First-principles data

r²SCAN+rVV10 shifted to the HSE06 gap predicts that C6H6BBrO2 (space group P-1, no. 2) has a static refractive index n(0) of 1.77, a high-frequency dielectric constant of 3.15, a n(589 nm) of 1.82, a zero-frequency electronic birefringence Δn(0) of 0.449, a birefringence at a wavelength of 589 nm of 0.505 and an Abbe number of 22. hybrid DFT (HSE06) gives CaIn6Sn5 (space group Immm) a computed band-gap energy of 0.0 eV. r²SCAN+rVV10 shifted to the HSE06 gap gives CH2ClI (space group Pna21, no. 33) a refractive index at 589 nm for light polarized along a of 1.82, an index of refraction for b-polarized light (589 nm) of 1.78 and a real part of the refractive index for E ∥ c at 589 nm of 2.00. DFT (r2SCAN) gives Sc6Ni2Si (space group Immm) a CIELAB lightness L* of 77, an a* of -1, a b* of 3 and a C* (CIELAB color) of 4.